Calculated properties

Within r2SCAN, AsCNbTi (space group P6̄m2) is found to have a mean atomic volume of 13.8 Å^3/atom.
ordered Sn₀.₅Ge₀.₅ (space group C2/m) was studied in r2SCAN, where its mean atomic volume equals 28.7 Å^3/atom.
Ag₃Sc₂ (space group I4/mmm) was studied in PET-OMat-S (machine-learned potential), where its mean atomic volume equals 19.6 Å^3/atom.
AlF₆Y (space group Fm3̄m) was studied in BLYP, where its mean atomic volume equals 16.4 Å^3/atom.